Within r2SCAN-D4//ωB97X-D3(BJ), ReCl5 + SiH4 → Re(SiH3)Cl4 + HCl (silylation, gas phase) (remark: not checked against measurements; strong spin-orbit coupling is left out) is found to have a reaction enthalpy at 298 K of 37.2 kJ/mol.
the gas-phase ligand-exchange reaction InHCl2 + BH3 → InH2Cl + BH2Cl was studied in r2SCAN-D4//ωB97X-D3(BJ) (remark: not checked against measurements), where its reaction enthalpy at 298 K equals 5.7 kJ/mol.